DFT results

Within DFT (r2SCAN), Cl_Cu substitution at the (112)[1-10] STGB in θ-CuAl2 (areal solute density 1.21 atoms/nm²) (remark: not checked against measurements; may include another fault beside the boundary; a lower structure may exist) is found to have a segregation energy from the same sort of site in bulk CuAl2 (negative if bound) (most stable site) of -1.95 eV.